1. GaNi₆Zr₂ (#164): DFT (r2SCAN) reflectance at 450 nm 55 %, reflectance at 550 nm 61 %, reflectance at 633 nm 61 %, reflectance at 650 nm 62 %
2. Au₂MgPd₆ (#12): DFT (r2SCAN) reflectance at 450 nm 57 %, reflectance at 550 nm 62 %, reflectance at 633 nm 65 %, reflectance at 650 nm 65 %
3. B₂MgRh₅Zr₂ (#127): DFT (r2SCAN) reflectance at 450 nm 46 %, reflectance at 550 nm 50 %, reflectance at 633 nm 55 %, reflectance at 650 nm 56 %
4. AlLaMgZn₂ (#119): DFT (r2SCAN) reflectance at 450 nm 58 %, reflectance at 550 nm 57 %, reflectance at 633 nm 59 %, reflectance at 650 nm 58 %
5. Ag₆Ca₅In (#71): DFT (r2SCAN) reflectance at 450 nm 64 %, reflectance at 550 nm 70 %, reflectance at 633 nm 73 %, reflectance at 650 nm 74 %
6. RhSc₆Zn₅ (#65): DFT (r2SCAN) reflectance at 450 nm 42 %, reflectance at 550 nm 46 %, reflectance at 633 nm 49 %, reflectance at 650 nm 49 %
7. CuNb₃Pd (#107): DFT (r2SCAN) reflectance at 450 nm 58 %, reflectance at 550 nm 59 %, reflectance at 633 nm 58 %, reflectance at 650 nm 58 %
8. Mg9InSn2 (P4/mmm): DFT (r2SCAN) reflectance at 450 nm 75 %, reflectance at 550 nm 78 %, reflectance at 633 nm 75 %, reflectance at 650 nm 74 %